According to r²SCAN, a neutral N vacancy (site 3 of 4) in V2W3CN4 [P3m1] (40-atom cell) has a density of states N(E) averaged over approximately EF ± 0.4 eV of 0.249 states/eV per atom.